When orthorhombic I2 O5 Sc2 Sr3 [Cmcm, No. 63] is calculated with r²SCAN+rVV10, the net magnetic moment μ is 0.00 μB per atom.
We ran r2SCAN on monoclinic B2 Na4 O5 [C2/c, No. 15] (remark: without LO-TO splitting) and found that its ω_max(Γ) is 1387 cm⁻¹.